We ran r2SCAN+U on Cs2Ni3VF12 in R-3m and found that its field gradient Vzz (Cs) is -0.60 ×10²¹ V/m², its field gradient's asymmetry (Cs) is 0.00, its quadrupole coupling size (Cs) is 0.050 MHz, its highest NQR line (Cs) is 0.011 MHz, its field gradient Vzz (Ni) is 7.84 ×10²¹ V/m² and its field gradient's asymmetry (Ni) is 0.06.
We ran r2SCAN+rVV10 on HfTe in P4/nmm and found that its colour CIELAB (L*) is 71, its colour CIELAB (a*) is -3, its colour CIELAB (b*) is 1 and its colour CIELAB (C*) is 3.
We ran r²SCAN on TiV<sub>5</sub>Cr<sub>6</sub> in Immm and found that its net magnetic moment is 0.4 μB/atom.
When NiCrTe<sub>4</sub> in C2/m is calculated with r2SCAN+rVV10, the electrons per atom (filled shells, Ni 3d) is 8.8, the band centre from the Fermi level (filled shells, Ni 3d) is -2.51 eV, the electrons per atom (filled shells, Cr 3d) is 5.0, the band centre from the Fermi level (filled shells, Cr 3d) is -2.03 eV, the electrons per atom (filled shells, Te 5s) is 1.9 and the band centre from the Fermi level (filled shells, Te 5s) is -11.35 eV.